[DFT-HSE06] CaMg2S3 (P-3m1): calculated bandgap energy = 3.87 eV
[r2SCAN+rVV10] ilmenite NiTiO3 (R-3), +3% uniaxial strain along [1-100] (remark: not the ground state): calculated bandgap energy = 2.15 eV
[DFT (LDA)] Pt2Se7TeZr2 (P3m1), +0.5% strain applied along the [1-100] axis: density of states within about 0.4 eV of the Fermi energy = 0.271 states/eV per atom
[DFT-r2SCAN] Hg4SSe2Te (R3m): density = 7.732 g/cm^3, average nearest-neighbor distance = 2.654 Å, unit cell dimension a = 4.395 Å, unit-cell edge length c = 43.14 Å, avg. NN distance at the Hg site (4 neighbors) = 2.696 Å
[DFT-HSE06] Cs4P2Zn (R-3m), ε_biax = +0.8% in the (0001) plane: calculated bandgap energy = 1.46 eV
[HSE12s+SOC] GeSi7W4 (P4mm): calculated bandgap energy = 0.00 eV
[DFT-PBEsol] GePb3S4 (Amm2) (remark: without LO-TO splitting): highest optical phonon frequency at Γ = 297 1/cm
[DFT (LDA)] Ga2PSb (Pmc21): calculated bandgap energy = 0.16 eV